{"compound": "orthorhombic Al3BC", "space_group": "Pnma, No. 62", "method": "r2SCAN", "mass density [g/cc]": 2.86, "cohesive energy Ec [eV/atom]": 5.11}
{"compound": "hexagonal LaRu2Zn3", "space_group": "P6/mmm, No. 191", "method": "r2SCAN", "E_f [eV/atom]": -0.19}